First-principles data

Task: estimate the r2SCAN with a full core hole result for the O atom (of those within 4 Å) whose 1s level changes most at an O vacancy (charge 0) in amorphous multicomponent oxide with In, Ga and Zn cations in a mole ratio of 10:1:1 (remark: such values missed their lab check; a learned potential made the glass; some sites may ionize in a larger cell; some sites aren't minima in HSE06; some sites include a lasting rearrangement of the glass).
Answer: 26-site average of the O K-shell photoabsorption threshold E_th (0.25 Mb crossing, 1 eV smearing, calibrated to the experimental ZnO peak position) 531.29 eV, O K-edge onset (σ = 0.25 Mb, 1 eV broadening, calibrated to expt. ZnO peak, min. of 26 sites) 530.70 eV, O K-edge onset (σ = 0.25 Mb, 1 eV broadening, calibrated to expt. ZnO peak, max. of 26 sites) 532.14 eV, variability (1 SD) of the O K-edge absorption threshold across 26 sites 0.33 eV, onset energy of oxygen K-shell absorption (0.25 Mb crossing, 1 eV spectral broadening, calibrated with the measured ZnO peak, average of the 4 atoms with bonds to 2 In and 1 Ga) 531.52 eV and mean O K-edge absorption onset over the 6 sites bonded to 3 In (cross-section threshold 0.25 Mb, 1 eV broadening, calibrated to the measured ZnO peak) 531.02 eV

Q: What does r2SCAN with a full core hole give for an O atom (neighbours Zn at 1.93 Å (which has 4 O), In at 2.05 Å (5 O), In at 2.13 Å (6 O); 3.23 Å from the defect) at an O vacancy (charge +2; the missing O was bonded to 3 Zn; nearest metals Zn at 2.1 Å, Zn at 2.2 Å, Zn at 2.8 Å, Zn at 2.8 Å and Zn at 3.2 Å) in amorphous oxide of In and Zn in the atomic ratio 1:2 (broadening of 1 eV, energy axis shifted so the ZnO peak matches experiment) (remark: such values missed their lab check; a learned potential made the glass)?
A: The O K-edge XANES onset energy at σ = 0.25 Mb is 531.24 eV, the E_centroid (O K-edge XAS, 528–548 eV) is 538.53 eV, the energy position of peak 1 of 2 in the O K-edge X-ray absorption near-edge structure is 532.8 eV and the hν at the 2nd of 2 O K-edge absorption maxima is 537.7 eV.